{"compound": "Zr3TaC2", "space_group": "Pm", "method": "r²SCAN", "density [g/cm³]": 8.126, "mean distance to the nearest neighbour [Å]": 2.236}
{"compound": "ZrNbGa4", "space_group": "P6/mmm", "method": "r²SCAN", "density [g/cm³]": 7.679, "mean distance to the nearest neighbour [Å]": 2.678, "lattice constant a [Å]": 4.416, "lattice constant c [Å]": 5.928, "mean distance from the Nb site to its 14 nearest neighbours [Å]": 2.915}
{"compound": "K2Cu3Br5", "space_group": "C2/m", "method": "r²SCAN", "density [g/cm³]": 4.335, "mean distance to the nearest neighbour [Å]": 2.637, "lattice constant a [Å]": 14.48, "lattice constant b [Å]": 4.054, "lattice constant c [Å]": 9.512, "β of the conventional cell [°]": 113.5}
{"compound": "high quartz (SiO2)", "method": "GGA-PBEsol", "density [g/cm³]": 2.400, "mean distance to the nearest neighbour [Å]": 1.617, "lattice constant a [Å]": 5.086, "lattice constant c [Å]": 5.567, "shortest distance from Si to another atom [Å]": 1.617, "experimental value": "density 2.53 g/cm³ (β-quartz, high-temperature phase), a = 4.999, c = 5.459 Å (β-quartz)"}
{"compound": "rock-salt LaN", "space_group": "Fm-3m", "method": "r²SCAN", "density [g/cm³]": 6.803, "mean distance to the nearest neighbour [Å]": 2.653, "lattice constant a [Å]": 5.305, "mean distance from the La site to its 6 nearest neighbours [Å]": 2.653, "experimental value": "density 6.9 g/cm³ (cubic, theoretical), a = 5.3 Å (NaCl type)"}
{"compound": "AlGa3N4", "space_group": "Amm2", "method": "HSE", "density [g/cm³]": 5.223, "mean distance to the nearest neighbour [Å]": 1.902, "lattice constant a [Å]": 3.161, "lattice constant b [Å]": 7.716, "lattice constant c [Å]": 7.618, "mean distance from the Ga site to its 4 nearest neighbours [Å]": 1.945}
{"compound": "MnFePtNi5", "space_group": "Amm2", "method": "r²SCAN", "density [g/cm³]": 10.59, "mean distance to the nearest neighbour [Å]": 2.489, "lattice constant a [Å]": 3.590, "lattice constant b [Å]": 7.227, "lattice constant c [Å]": 7.240, "mean distance from the Pt site to its 12 nearest neighbours [Å]": 2.581}
{"compound": "Ga4NPAs2", "space_group": "P-4m2", "method": "r²SCAN", "density [g/cm³]": 5.218, "mean distance to the nearest neighbour [Å]": 2.270, "lattice constant a [Å]": 3.782, "lattice constant c [Å]": 10.54, "mean distance from the Ga site to its first shell of neighbours [Å]": 2.284}
{"compound": "HfGe2SiO8", "space_group": "Pmmn", "method": "r²SCAN", "density [g/cm³]": 6.810, "mean distance to the nearest neighbour [Å]": 1.848, "lattice constant a [Å]": 6.242, "lattice constant b [Å]": 6.400, "lattice constant c [Å]": 5.857, "mean distance from the Ge site to its 6 nearest neighbours [Å]": 1.918}
{"compound": "HfTaGe", "space_group": "I4/mmm", "method": "r²SCAN", "density [g/cm³]": 13.12, "mean distance to the nearest neighbour [Å]": 2.752, "lattice constant a [Å]": 3.855, "lattice constant c [Å]": 14.72, "mean distance from the Hf site to its 5 nearest neighbours [Å]": 2.786}
{"compound": "Al4GaN5", "space_group": "I-4", "method": "r²SCAN", "density [g/cm³]": 3.878, "mean distance to the nearest neighbour [Å]": 1.895, "lattice constant a [Å]": 6.947, "lattice constant c [Å]": 4.395, "mean distance from the N site to its 4 nearest neighbours [Å]": 1.903}
{"compound": "Ge13Sn3", "space_group": "R3m", "method": "r²SCAN", "density [g/cm³]": 5.380, "mean distance to the nearest neighbour [Å]": 2.504, "lattice constant a [Å]": 4.139, "lattice constant c [Å]": 81.15, "mean distance from the Sn site to its 4 nearest neighbours [Å]": 2.597}
{"compound": "Pb3CdTe4", "space_group": "R-3m", "method": "GGA-PBEsol", "density [g/cm³]": 8.154, "mean distance to the nearest neighbour [Å]": 3.141, "lattice constant a [Å]": 4.481, "lattice constant c [Å]": 43.72, "mean distance from the Te site to its 6 nearest neighbours [Å]": 3.166}
{"compound": "TaNbV2Se6", "space_group": "R3", "method": "GGA-PBEsol", "density [g/cm³]": 7.237, "mean distance to the nearest neighbour [Å]": 2.518, "lattice constant a [Å]": 6.196, "lattice constant c [Å]": 17.59, "mean distance from the Se site to its 4 nearest neighbours [Å]": 2.549}
{"compound": "Ba2CoPO6", "space_group": "Fm-3m", "system": "spins alternating (111) planes", "method": "GGA-PBEsol", "density [g/cm³]": 6.673, "mean distance to the nearest neighbour [Å]": 1.986}
{"compound": "NbSnPt2S8", "space_group": "P2/m", "method": "r²SCAN+rVV10", "density [g/cm³]": 5.840, "mean distance to the nearest neighbour [Å]": 2.440, "lattice constant a [Å]": 6.280, "lattice constant b [Å]": 3.536, "lattice constant c [Å]": 10.99, "β of the conventional cell [°]": 90.44}
{"compound": "Nb4Ga3Al", "space_group": "Pmm2", "method": "r²SCAN", "density [g/cm³]": 7.626, "mean distance to the nearest neighbour [Å]": 2.546, "lattice constant a [Å]": 3.518, "lattice constant b [Å]": 3.773, "lattice constant c [Å]": 9.970, "mean distance from the Nb site to its 7 nearest neighbours [Å]": 2.754}
{"compound": "AlGa3Si4O14", "space_group": "P1", "method": "GGA-PBEsol", "density [g/cm³]": 3.931, "mean distance to the nearest neighbour [Å]": 1.661, "lattice constant a [Å]": 5.251, "lattice constant b [Å]": 5.264, "lattice constant c [Å]": 9.426, "mean distance from the Si site to its 4 nearest neighbours [Å]": 1.638}
{"compound": "AuZn5", "space_group": "P-62m", "method": "r²SCAN", "density [g/cm³]": 9.966, "mean distance to the nearest neighbour [Å]": 2.705, "lattice constant a [Å]": 4.801, "lattice constant c [Å]": 4.374, "shortest distance from Au to another atom [Å]": 2.728}
{"compound": "Rh3Cu7", "space_group": "Cm", "method": "GGA-PBEsol", "density [g/cm³]": 10.31, "mean distance to the nearest neighbour [Å]": 2.521, "lattice constant a [Å]": 15.50, "lattice constant b [Å]": 2.614, "lattice constant c [Å]": 6.166, "β of the conventional cell [°]": 103.8}
{"compound": "PbSi5", "space_group": "Fmm2", "method": "r²SCAN", "density [g/cm³]": 3.989, "mean distance to the nearest neighbour [Å]": 2.406, "lattice constant a [Å]": 3.978, "lattice constant b [Å]": 9.622, "lattice constant c [Å]": 30.25, "mean distance from the Pb site to its 4 nearest neighbours [Å]": 2.651}
{"compound": "Cu2SnSiP4", "space_group": "Ama2", "method": "r²SCAN", "density [g/cm³]": 4.289, "mean distance to the nearest neighbour [Å]": 2.276, "lattice constant a [Å]": 7.509, "lattice constant b [Å]": 7.655, "lattice constant c [Å]": 10.72}
{"compound": "C8H6N2O2Te4", "space_group": "P-1", "method": "r²SCAN+D3(BJ)", "density [g/cm³]": 3.487, "mean distance to the nearest neighbour [Å]": 1.365, "lattice constant a [Å]": 4.205, "lattice constant b [Å]": 6.848, "lattice constant c [Å]": 11.60, "mean distance from the Te site to its first shell of neighbours [Å]": 2.060}
{"compound": "Mo3S2Te4", "space_group": "P3m1", "method": "r²SCAN+rVV10", "density [g/cm³]": 6.939, "mean distance to the nearest neighbour [Å]": 2.596, "lattice constant a [Å]": 3.411, "lattice constant c [Å]": 20.48, "mean distance from the Mo site to its 6 nearest neighbours [Å]": 2.636}
{"compound": "RhNiAgTi3", "space_group": "Amm2", "method": "r²SCAN", "density [g/cm³]": 7.598, "mean distance to the nearest neighbour [Å]": 2.603, "lattice constant a [Å]": 2.932, "lattice constant b [Å]": 4.571, "lattice constant c [Å]": 13.47, "mean distance from the Ti site to its first shell of neighbours [Å]": 2.854}
{"compound": "Li6MoO6", "space_group": "R-3", "method": "GGA-PBEsol", "density [g/cm³]": 3.230, "mean distance to the nearest neighbour [Å]": 1.922, "lattice constant a [Å]": 7.766, "lattice constant c [Å]": 6.896, "mean distance from the Mo site to its 6 nearest neighbours [Å]": 1.925}
{"compound": "TaMoCr2C2", "space_group": "Pm", "method": "r²SCAN", "density [g/cm³]": 9.795, "mean distance to the nearest neighbour [Å]": 2.026, "lattice constant a [Å]": 4.614, "lattice constant b [Å]": 2.943, "lattice constant c [Å]": 5.073, "β of the conventional cell [°]": 94.80}
{"compound": "ZnAg2SiTe3S", "space_group": "P1", "method": "GGA-PBEsol", "density [g/cm³]": 5.670, "mean distance to the nearest neighbour [Å]": 2.417, "lattice constant a [Å]": 6.031, "lattice constant b [Å]": 6.137, "lattice constant c [Å]": 7.070, "mean distance from the Zn site to its first shell of neighbours [Å]": 2.349}
{"compound": "CdSc2O4", "space_group": "P-42m", "method": "HSE", "density [g/cm³]": 3.784, "mean distance to the nearest neighbour [Å]": 2.021, "lattice constant a [Å]": 4.810, "lattice constant c [Å]": 5.051, "mean distance from the Sc site to its 4 nearest neighbours [Å]": 1.991}
{"compound": "MgZr4N5", "space_group": "Immm", "method": "r²SCAN", "density [g/cm³]": 6.476, "mean distance to the nearest neighbour [Å]": 2.266, "lattice constant a [Å]": 3.225, "lattice constant b [Å]": 4.538, "lattice constant c [Å]": 16.09, "mean distance from the Zr site to its 6 nearest neighbours [Å]": 2.276}
{"compound": "Na2TeO4", "space_group": "Cmcm", "method": "GGA-PBEsol", "density [g/cm³]": 3.632, "mean distance to the nearest neighbour [Å]": 1.970, "lattice constant a [Å]": 6.240, "lattice constant b [Å]": 9.707, "lattice constant c [Å]": 7.173, "mean distance from the Te site to its 4 nearest neighbours [Å]": 1.837, "experimental value": "Na2TeO4 (orthorhombic, Pbcn): density 4.28 g/cm³ (measured density)"}
{"compound": "V2FeGaN", "space_group": "P4/mmm", "method": "r²SCAN", "density [g/cm³]": 6.875, "mean distance to the nearest neighbour [Å]": 2.091, "lattice constant a [Å]": 3.911, "lattice constant c [Å]": 3.813, "mean distance from the V site to its 2 nearest neighbours [Å]": 1.955}